Simulation summary

[HSE06 hybrid DFT] Ba2AgAuO4 [C2/m] (remark: doubtful: the cell and its end members may not have kept one structure): ΔE_mix vs. C2/m BaAuO₂ and C2/m BaAgO₂ = 50.00 meV atom⁻¹